zinc-blende GeSi (F-43m), Zn on Ge's site, ordered model, charge -2, no free-carrier scattering, 1e20 defects/cm³, 300 K, relaxation-time approximation by PBEsol (partly with r²SCAN force constants) + T-matrix and Boltzmann transport (remark: the same calculation in r2SCAN missed its lab check on dopants that give free carriers; the real, disordered material conducts heat much less well) => phonon frequency (below which 50% of the heat is carried) 1.6 THz, phonon mean free path (below which 50% of the heat is carried) 910 nm
CH₂C(CH)N* → CH₂C(C)N* + H* on the Si-terminated (10-11) surface of hexagonal MoSi₂ by RPBE//rev-vdW-DF2 (remark: the surface itself rearranges; the barrier may be far too high, as the path may not begin at the reactant's lowest pose) => activation barrier from the adsorbed reactant 1.00 eV
Ge(100)-2×1 covered by OH and H (one each per dimer), same-side OH arrangement along the dimer row, reaction O-H* + WF6 → O-WF5* + HF (first ligand exchange), 1.28 nm² cell by transition-state theory on HSE06-D3(BJ)//r²SCAN+rVV10 with a ωB97M-V cluster correction (remark: r2SCAN+rVV10 missed its lab check on barriers) => log10 of the rate constant of crossing the barrier in s⁻¹ (from the adsorbed state, 300 °C) 6.1, log10 of the rate constant of crossing the barrier in s⁻¹ (from the adsorbed state, 400 °C) 7.1
gas-phase dissociative electron attachment e⁻ + SiEt2Cl2 → SiEt2Cl⁻ + Cl by r²SCAN-D4//ωB97X-D3(BJ) (remark: not checked against measurements) => thermochemical threshold energy at 0 K 3.43 eV